Li$_3$Zn$_2$SbO$_6$ (space group C2/m, monoclinic), point defect N$_{\mathrm{O}}$, crystallographic position 8j, x/a = 0.23, y/b = 0.34, z/c = 0.74 | DD-RSH-CAM | ε(0/+1) − E$_v$: 2.07 eV | donor ionization energy (0/+1): 4.28 eV | acceptor ionization energy (-1/0): 3.18 eV | E$_c$ − ε(-1/0): 3.18 eV
In$_4$Se$_3$(100) slab (space group Pnnm, orthorhombic), In-terminated, with In and InSe beneath | r2SCAN+rVV10 | direction-averaged surface stress (tensile positive): -0.2 N/m
sulvanite-type Cu$_3$TaS$_4$, point defect Ti$_{\mathrm{Ta}}$ | r2SCAN with HSE06 band edges (remark: further charges may be stable) | no. of unpaired e⁻ (charge +1): 2 | no. of unpaired e⁻ (charge -1): 0.00
FeTa$_3$S$_6$(10$\bar{1}$0) slab (space group P6$_3$22, hexagonal), Ta$_2$S$_4$-terminated, with FeTa$_2$S$_4$ beneath | r2SCAN meta-GGA | workfunction: 4.4 eV